Computed values

We ran r²SCAN on Zr10Ga6N (P-31m, #162) and found that its density of states within about 0.4 eV of the Fermi level is 0.750 states/eV per atom.
We ran r²SCAN on Ca3PdIn3Sn2 (P-62m, #189) and found that its volume is 25.3 Å³/atom.
When PdAgO2 (P2/m, #10) is calculated with r²SCAN, the volume is 13.2 Å³/atom.
We ran r²SCAN on Ti2Co2Ni2GaAl (P-4m2, #115) and found that its lattice constant a is 4.134 Å and its lattice constant c is 5.859 Å.